[TASK] P (phosphorus) in No. 164, free-standing 2D crystal, 1L: electron affinity = 3.7 eV
[HSE06] Nb2Pt in No. 140, (101) slab, 8.0 Å thick film: computed E_gap = 0.0 eV; vs experiment: bulk Nb2Pt (P42/mnm): band gap = 0 eV (a metal, no gap)
[PET-OMat-S (machine-learned potential)] Be2Zn2CdSSe4 in No. 44: formation energy from the elements = -0.7 eV per atom
[r2SCAN] CuAl7 in No. 225, Cu-site Ag (AgCu), doped with 12.5% silver (remark: doubtful: the k-mesh, or the interpolation on it, may be too coarse): near-Fermi-level density of states (DOS, window half-width ≈ 0.4 eV) = 0.343 states/eV per atom
[PBEsol] RbVCl6 in C2/m, (010) surface, 13.8 Å film: computed lowest direct band-gap energy E_dir = 0.811 eV
[PET-OMAD-S (machine-learned potential)] YGa4Al in No. 51, neutral Al antisite on the Ga site (AlGa) (next to 1 Al, 8 Ga and 3 Y), 48-site supercell, all Δμ = 0 relative to the elemental phases: formation enthalpy = 0.1 eV
[HSE12] Pd2NiAu in P4/mmm, (110) surface, 3.9 Å film: computed E_gap = 0.0 eV
[PBEsol] VSnS4 in No. 74, (110) slab, 9.8 Å thick film: surface energy σ = 0.2 J/m²
[r2SCAN] BaSrGa2Al2 in No. 99: near-Fermi-level density of states (DOS, window half-width ≈ 0.4 eV) = 0.268 states/eV per atom
[LDA] VCo6Ge6 in P6/mmm: magnetic moment = 0.0 Bohr magnetons per atom
[PBEsol+DMFT] CsTiO6I in No. 5: maximum long-time d-shell magnetic moment in the paramagnetic phase = 0.018 μB, largest instantaneous d-shell magnetic moment = 1.146 μB
[r²SCAN+SOC] Ca2AgGa3Al4 in No. 21: near-Fermi-level density of states (DOS, window half-width ≈ 0.4 eV) = 0.254 states/eV per atom
[HISS] Mg3RhAg2 in No. 164, (10-10) slab, 3.9 Å thick film (remark: doubtful): work function Φ = 3.3 eV
[PBEsol] MgZn5SeTe5 in P3m1, Sb substituting for Mg, 1 in 4: computed maximum bandgap in the neighbourhood of the Fermi energy = 1.003 eV, computed gap between the highest occupied and lowest unoccupied levels = 0.000 eV
[LDA] Bi2S3 (bismuth sulfide) in No. 2, neutral S-site vacancy (VS) (5-fold site), in the sulfur-rich limit, using a cell of 30 atoms (remark: doubtful: it includes the strain energy of another functional's geometry): formation enthalpy = 2.2 eV
[LDA] Hf2Zn3 in No. 63, (001) slab, 6.3 Å thick film: work function Φ = 4.5 eV
[r2SCAN] 4H-silver, substitutional Lu dopant (LuAg) (site 2 of 2), site fraction 1/36 (remark: doubtful): near-Fermi-level density of states (DOS, window half-width ≈ 0.4 eV) = 0.260 states/eV per atom
[r2SCAN] D019 WIr3 in P63/mmc, Pd substituting for Ir, 1 in 18: near-Fermi-level density of states (DOS, window half-width ≈ 0.4 eV) = 0.572 states/eV per atom
[rev-vdW-DF2] WMo3S2Te6 in No. 156, Te-site Sb (SbTe) (site 5 of 6), site fraction 1/18: energy of substitution = 0.7 eV
[r²SCAN+D3(BJ)-ATM] Y3Sc2In3N8 in C2/m, neutral Y vacancy (site 1 of 2), 32-atom cell (remark: doubtful: the moment doesn't fit the electron count, so bands are partly filled on this k-mesh): net spin magnetization integrated over the cell = 2.874 μB, highest spin magnetic moment among all atomic sites = 0.492 μB
[GAM] Y2Sc4Ge3O2 in No. 139, neutral H interstitial (H_{i}), 33-site supercell, all Δμ = 0 relative to the elemental phases (remark: doubtful: it includes the strain energy of another functional's geometry): formation enthalpy = -0.2 eV
[optB88-vdW] Ta2Te3 in P21/m: near-Fermi-level density of states (DOS, window half-width ≈ 0.4 eV) = 0.391 states/eV per atom
[PBEsol] Y5Co2Si in No. 69, Co-site Fe (FeCo) (site 1 of 2), site fraction 1/8: energy of substitution = 0.4 eV
[r2SCAN] LaAu5Ga2Sn in No. 123, Ga-site Zn (ZnGa), site fraction 1/8: near-Fermi-level density of states (DOS, window half-width ≈ 0.4 eV) = 0.386 states/eV per atom
[HSE06] MnCo3 in R-3m, (0001) surface, 9.9 Å film: near-Fermi-level density of states (DOS, window half-width ≈ 0.2 eV) = 0.191 states/eV per atom, spin polarization near the Fermi level = -7.27 %
[PBEsol+DMFT] WMoS4 in No. 35: maximum long-time d-shell magnetic moment in the paramagnetic phase = 0.038 μB, largest instantaneous d-shell magnetic moment = 1.720 μB
[r2SCAN] GeSi7 in No. 31, Ge-site In (InGe), site fraction 1/4 (remark: doubtful): energy of substitution = 1.3 eV
[LDA] Hf4C3Ge in No. 194, neutral Hf-site vacancy (VHf) (6-fold site), 48-site supercell: near-Fermi-level density of states (DOS, window half-width ≈ 0.4 eV) = 0.221 states/eV per atom
[PBEsol] Ga8Al4AsPSb10 in No. 8: V/N = 28 Å³/atom
[PBEsol+SOC] Ti7Co6 in No. 166: near-Fermi-level density of states (DOS, window half-width ≈ 0.4 eV) = 1.132 states/eV per atom
[optB86b-vdW] WMo4S4Se6, sheet: computed maximum bandgap in the neighbourhood of the Fermi energy = 1.669 eV, computed gap between the highest occupied and lowest unoccupied levels = 1.669 eV
[r2SCAN] LaTa2Ru3 in P4/mmm, (110) surface, 4.4 Å film (remark: doubtful): near-Fermi-level density of states (DOS, window half-width ≈ 0.2 eV) = 0.763 states/eV per atom